First-principles data

Crystal, System, Theory, Remark, Result
oxygen atom transfer between MoBr4 and N2O to give MoOBr4 and N2 in the gas phase, -, ωB97M-V//ωB97X-D3(BJ), spin-contaminated, "Eckart tunneling factor at the highest transition state (100 °C, singlet path) 2.7; Eckart tunneling factor at the highest transition state (200 °C, singlet path) 1.8; Eckart tunneling factor at the highest transition state (300 °C, singlet path) 1.5; Eckart tunneling factor at the highest transition state (400 °C, singlet path) 1.3"
gas-phase silylation reaction BBr3 + SiHCl3 → BBr2SiCl3 + HBr, -, ωB97M-V//ωB97X-D3(BJ), -, Eckart tunneling factor at the highest transition state (100 °C) 1.4; Eckart tunneling factor at the highest transition state (200 °C) 1.2; Eckart tunneling factor at the highest transition state (300 °C) 1.1; Eckart tunneling factor at the highest transition state (400 °C) 1.1
the gas-phase ligand exchange Sn(C2H5)2(CH3)2 + Zn(C2H5)2 → Sn(C2H5)3(CH3) + Zn(C2H5)(CH3), -, ωB97M-V//ωB97X-D3(BJ), -, Eckart tunneling factor at the highest transition state (100 °C) 1; Eckart tunneling factor at the highest transition state (200 °C) 1; Eckart tunneling factor at the highest transition state (300 °C) 1; Eckart tunneling factor at the highest transition state (400 °C) 1
protonolysis reaction SiH3N(CH3)2(g) + HBr(g) → SiH2BrN(CH3)2(g) + H2(g), -, ωB97M-V//ωB97X-D3(BJ), -, Eckart tunneling factor at the highest transition state (100 °C) 1.2; Eckart tunneling factor at the highest transition state (200 °C) 1.1; Eckart tunneling factor at the highest transition state (300 °C) 1.1; Eckart tunneling factor at the highest transition state (400 °C) 1.1
gas-phase reaction Ru(acac)2(CO) + SiH3OH → RuH(OSiH3)(acac)2(CO), "second reactant: a molecular model of a lone silanol, in its smallest model; surface modeled: silica; acac: acetylacetonate", ωB97M-V//ωB97X-D3(BJ), -, Eckart tunneling factor at the highest transition state (100 °C) 1; Eckart tunneling factor at the highest transition state (200 °C) 1; Eckart tunneling factor at the highest transition state (300 °C) 1; Eckart tunneling factor at the highest transition state (400 °C) 1
gas-phase ligand exchange Pt(CH3)2(cod) + SiH3N(CH3)2 → Pt(N(CH3)2)(CH3)(cod) + SiH3CH3, "cod: 1,5-cyclooctadiene", ωB97M-V//ωB97X-D3(BJ), -, Eckart tunneling factor at the highest transition state (100 °C) 1; Eckart tunneling factor at the highest transition state (200 °C) 1; Eckart tunneling factor at the highest transition state (300 °C) 1; Eckart tunneling factor at the highest transition state (400 °C) 1
the gas-phase oxidative addition NbHCp2 + H2O → NbH2Cp2(OH), -, ωB97M-V//ωB97X-D3(BJ), -, "Eckart tunneling factor at the highest transition state (100 °C, singlet path) 3.4; Eckart tunneling factor at the highest transition state (200 °C, singlet path) 2.1; Eckart tunneling factor at the highest transition state (300 °C, singlet path) 1.6; Eckart tunneling factor at the highest transition state (400 °C, singlet path) 1.4"
protonolysis reaction WOF4(g) + HBr(g) → WOBrF3(g) + HF(g), -, ωB97M-V//ωB97X-D3(BJ), -, Eckart tunneling factor at the highest transition state (100 °C) 1.1; Eckart tunneling factor at the highest transition state (200 °C) 1.1; Eckart tunneling factor at the highest transition state (300 °C) 1.1; Eckart tunneling factor at the highest transition state (400 °C) 1
the gas-phase protolysis MoF6 + CH3SH → Mo(CH3S)F5 + HF, -, ωB97M-V//ωB97X-D3(BJ), -, Eckart tunneling factor at the highest transition state (100 °C) 1.5; Eckart tunneling factor at the highest transition state (200 °C) 1.3; Eckart tunneling factor at the highest transition state (300 °C) 1.2; Eckart tunneling factor at the highest transition state (400 °C) 1.1
gas-phase protolysis Pt(CH3)3Cp + HI → Pt(CH3)3I + CpH, -, ωB97M-V//ωB97X-D3(BJ), -, Eckart tunneling factor at the highest transition state (100 °C) 1.1; Eckart tunneling factor at the highest transition state (200 °C) 1.1; Eckart tunneling factor at the highest transition state (300 °C) 1; Eckart tunneling factor at the highest transition state (400 °C) 1
the gas-phase abstraction Ru(cod)(CO)3 + NH2 → Ru(cyclo[CH2CH2CHCHCH2CHCHCH])(CO)3 + NH3, "cod: 1,5-cyclooctadiene", ωB97M-V//ωB97X-D3(BJ), -, Eckart tunneling factor at the highest transition state (100 °C) 3; Eckart tunneling factor at the highest transition state (200 °C) 2; Eckart tunneling factor at the highest transition state (300 °C) 1.6; Eckart tunneling factor at the highest transition state (400 °C) 1.4
formation of Nb((CH3)3CNH)(N(CH3)2)3(NH2NH) from Nb((CH3)3CN)(N(CH3)2)3 and N2H4 in the gas phase, -, ωB97M-V//ωB97X-D3(BJ), -, Eckart tunneling factor at the highest transition state (100 °C) 6.7; Eckart tunneling factor at the highest transition state (200 °C) 2.9; Eckart tunneling factor at the highest transition state (300 °C) 2; Eckart tunneling factor at the highest transition state (400 °C) 1.6